Task: estimate the DFT-r2SCAN result for CoPt6Cu5 [Immm].
Answer: a 3.876 Å, b-axis length 7.193 Å, c-axis length 11.62 Å, D_calc 15.86 g cm⁻³ and mean NN distance 2.637 Å

Q: What does DFT-r2SCAN give for tetragonal Ba6SiGeO2 [I-42m] (uniaxial [110] strain of -3%)?
A: The a is 7.478 Å, the c-axis length is 10.86 Å, the D_calc is 5.235 g cm⁻³, the mean NN distance is 2.838 Å, the shortest Ge nearest-neighbour distance is 3.416 Å and the longest Ge–X distance (X = first-shell neighbor) is 3.739 Å.

Task: estimate the DFT-HSE06 result for K2NiF4-type dicalcium germanate (biaxial ε_∥ = -1.5%, (001) plane).
Answer: a 3.678 Å, c-axis length 11.85 Å, D_calc 4.492 g cm⁻³, mean NN distance 1.984 Å, shortest Ge nearest-neighbour distance 1.839 Å and longest Ge–X distance (X = first-shell neighbor) 1.905 Å
As measured, unstrained Ca2GeO4 (K2NiF4 type, I4/mmm) has a = 3.7, c = 11.88 Å (298 K, X-ray powder diffraction) and a density of 4.42 g/cm³ (298 K, X-ray density, X-ray powder diffraction).

Q: What does DFT-r2SCAN give for monoclinic Al2Ti2O7 [C2/c]?
A: The a is 6.716 Å, the b-axis length is 7.956 Å, the c-axis length is 10.26 Å, the D_calc is 3.349 g cm⁻³, the mean NN distance is 1.786 Å and the β (conventional cell) is 108.8 °.

Q: What does DFT-r2SCAN give for cubic TiMn4Al [F-43m]?
A: The a is 6.616 Å, the D_calc is 6.756 g cm⁻³, the mean NN distance is 2.467 Å, the shortest Mn nearest-neighbour distance is 2.330 Å and the longest Mn–X distance (X = first-shell neighbor) is 2.349 Å.

Task: estimate the DFT-r2SCAN result for BaZrPd2Sb2 [P-3m1] (-3% biaxial strain in the (0001) plane).
Answer: a 4.444 Å, c-axis length 8.497 Å, D_calc 7.827 g cm⁻³, mean NN distance 2.820 Å, shortest Sb nearest-neighbour distance 2.647 Å and longest Sb–X distance (X = first-shell neighbor) 3.482 Å

Q: What does DFT-r2SCAN give for Ba2RuPbS6 [P4/mmm] (at 3 GPa)?
A: The a is 4.937 Å, the c-axis length is 9.902 Å, the D_calc is 5.334 g cm⁻³, the mean NN distance is 2.602 Å, the shortest Ru nearest-neighbour distance is 2.284 Å and the longest Ru–X distance (X = first-shell neighbor) is 2.468 Å.

Task: estimate the DFT-r2SCAN result for tetragonal Ta2TiNb12 [I4/m] (uniaxial [001] strain of -1.5%).
Answer: a 7.412 Å, c-axis length 9.759 Å, D_calc 9.444 g cm⁻³, mean NN distance 2.823 Å, shortest Ta nearest-neighbour distance 2.864 Å and longest Ta–X distance (X = first-shell neighbor) 2.883 Å

Q: What does DFT-r2SCAN give for monoclinic Ru5NiSi6 [C2/m]?
A: The a is 12.24 Å, the b-axis length is 4.116 Å, the c-axis length is 7.082 Å, the D_calc is 8.283 g cm⁻³, the mean NN distance is 2.480 Å and the β (conventional cell) is 124.6 °.

Task: estimate the DFT-r2SCAN result for rutile vanadium(IV) oxide.
Answer: a 4.544 Å, c-axis length 2.837 Å, D_calc 4.702 g cm⁻³, mean NN distance 1.913 Å, shortest O nearest-neighbour distance 1.913 Å and longest O–X distance (X = first-shell neighbor) 1.929 Å
Measurements on VO2 (P42/mnm) find a = 4.53, c = 2.869 Å (rutile, tetragonal high-temperature phase) and a density of 4.65 g/cm³ (tetragonal, theoretical density).

Task: estimate the DFT-r2SCAN result for tetragonal Ti5MoCo4 [P4/mmm] (biaxial ε_∥ = +2.25%, (001) plane).
Answer: a 3.099 Å, c-axis length 14.45 Å, D_calc 6.829 g cm⁻³, mean NN distance 2.604 Å, shortest Ti nearest-neighbour distance 2.560 Å and longest Ti–X distance (X = first-shell neighbor) 3.099 Å

Q: What does rVV10 give for BiSb2Te4 [R-3m]?
A: The a is 4.582 Å, the c-axis length is 39.93 Å, the D_calc is 6.607 g cm⁻³ and the mean NN distance is 3.136 Å.

Q: What does DFT-PBEsol give for orthorhombic Mo2CoAg [Pmm2]?
A: The a is 2.666 Å, the b-axis length is 4.369 Å, the c-axis length is 4.856 Å, the D_calc is 10.53 g cm⁻³ and the mean NN distance is 2.662 Å.

Task: estimate the DFT-PBEsol result for trigonal Ce2HfO6 [P-3m1].
Answer: a 3.754 Å, c-axis length 9.085 Å, D_calc 8.305 g cm⁻³ and mean NN distance 2.238 Å

Q: What does DFT-r2SCAN give for alpha-molybdenum diboride?
A: The a is 3.017 Å, the c-axis length is 3.324 Å, the D_calc is 7.451 g cm⁻³, the mean NN distance is 1.964 Å, the shortest Mo nearest-neighbour distance is 2.408 Å and the longest Mo–X distance (X = first-shell neighbor) is 2.408 Å.
Experimentally, it has a = 3.05, c = 3.113 Å (AlB2 type, high-temperature form) and a density of 7780 kg/m³ (AlB2 type).

Task: estimate the DFT-HSE06 result for hexagonal Mg2ZnBN3 [P63/mmc] (biaxial ε_∥ = -0.75%, (0001) plane).
Answer: a 3.428 Å, c-axis length 16.51 Å, D_calc 3.299 g cm⁻³, mean NN distance 1.736 Å, shortest Mg nearest-neighbour distance 2.097 Å and longest Mg–X distance (X = first-shell neighbor) 2.098 Å

Q: What does DFT-PBEsol give for SrRhCoSnSi [Imm2]?
A: The a is 4.134 Å, the b-axis length is 4.137 Å, the c-axis length is 11.06 Å, the D_calc is 6.955 g cm⁻³ and the mean NN distance is 2.546 Å.

Task: estimate the DFT-PBEsol result for monoclinic Cr3Hf2Ta3C8 [P2/m] (uniaxial [001] strain of +4.5%).
Answer: a 5.327 Å, b-axis length 3.083 Å, c-axis length 10.46 Å, D_calc 11.33 g cm⁻³, mean NN distance 2.143 Å and shortest Ta nearest-neighbour distance 2.193 Å

Q: What does DFT-PBEsol give for tetragonal FeRh4ZnIn2 [P4/mmm]?
A: The a is 4.360 Å, the c-axis length is 6.175 Å, the D_calc is 10.79 g cm⁻³ and the mean NN distance is 2.667 Å.

Q: What does DFT-PBEsol give for orthorhombic MgZnO2 [Pmmn]?
A: The a is 3.008 Å, the b-axis length is 4.241 Å, the c-axis length is 5.987 Å, the D_calc is 5.291 g cm⁻³, the mean NN distance is 2.105 Å and the closest interatomic contact involving zinc is 2.120 Å.

Task: estimate the DFT-PBEsol result for rhombohedral FeCuO3 [R-3].
Answer: a 4.839 Å, c-axis length 13.57 Å, D_calc 6.060 g cm⁻³ and mean NN distance 1.858 Å

Task: estimate the DFT-r2SCAN result for monoclinic Ga3AlN2As2 [Pm] (biaxial ε_∥ = +1%, (001) plane).
Answer: a 4.995 Å, b-axis length 3.629 Å, c-axis length 7.272 Å, D_calc 5.216 g cm⁻³, mean NN distance 2.055 Å and shortest As nearest-neighbour distance 2.377 Å

Q: What does DFT-r2SCAN give for orthorhombic VCoGe [Pnma]?
A: The a is 6.022 Å, the b-axis length is 3.633 Å, the c-axis length is 6.902 Å, the D_calc is 8.029 g cm⁻³ and the mean NN distance is 2.375 Å.

Task: estimate the DFT-r2SCAN result for rhombohedral Ru3Ir2Ni2 [R-3m] (biaxial ε_∥ = +1%, (10-10) plane).
Answer: a 2.656 Å, c-axis length 45.01 Å, D_calc 14.46 g cm⁻³, mean NN distance 2.609 Å, shortest Ni nearest-neighbour distance 2.598 Å and longest Ni–X distance (X = first-shell neighbor) 2.689 Å